Simulation summary

formula, space group, case, functional, remark, energy of substitution [eV]
Zn3SbI3, Pm, "Ge substituting for Sb, 1 in 4", DFT-PBEsol, -, 0.9
Al1 Ga2 N3, "P31m, No. 157", "In_Ga (site 1 of 2), substituted fraction x = 1/12", PET-OMat-S (machine-learned potential), -, 1.6
PdNiIn4, Fmmm, "Pb substituting for In, 1 in 16", MS-B86bl, doubtful: it includes the strain energy of another functional's geometry, 0.5
B1 Co2 Si1 Zr1, "I4mm, No. 107", "Ga_B, substituted fraction x = 1/5", GAM, doubtful: it includes the strain energy of another functional's geometry, 1.5
beta-MoSi2, "P6_222, No. 180", "Sn_Si, substituted fraction x = 1/18", DFT-PBEsol, -, 2.1
Heusler TiCo2Al, Fm-3m, "Zr substituting for Ti, 1 in 8", DFT-PBEsol, -, 0.6
Hg5 S6 Zn1, "P3m1, No. 156", "Cd_Hg (site 2 of 5), substituted fraction x = 1/20", vdW-DF3-opt1, -, -1.0
Cd1 Cu1 Ga1 S3, "Cm, No. 8", "P_S (next to 2 Cd, 1 Cu and 1 Ga), substituted fraction x = 1/18", DFT (LDA), doubtful: it includes the strain energy of another functional's geometry, 1.7
La3 O12 Sr1 Ti4, "Pmm2, No. 25", "N_O (site 2 of 6), substituted fraction x = 1/24", DFT-r2SCAN, -, 2.5
Ge2 Sn1, "I4_1/amd, No. 141", "In_Sn, substituted fraction x = 1/10", DFT-HSE06, -, 0.5
ordered In0.75Ga0.25Se, "R3m, No. 160", "Te_Se (site 3 of 4), substituted fraction x = 1/16", SevenNet-l3i5+D3(BJ) (machine-learned potential), -, 0.4
Co2 Fe1 Ni2, "I4mm, No. 107", "Pd_Co (next to 8 Co and 4 Fe), substituted fraction x = 1/18", MACE-MPA-0 (machine-learned potential), -, 0.2